DFT results

Crystal & Case & Functional & Remark & Solute binding energy relative to a substitutional site in bulk Cu, negative if bound [eV] \\
\hline
Mn at the Σ5 (310)[001] symmetric tilt grain boundary in fcc Cu & substituting for Cu 1.6 Å from the boundary plane, one solute atom per 0.81 nm² & r2SCAN meta-GGA & this method missed its lab check & -0.11 \\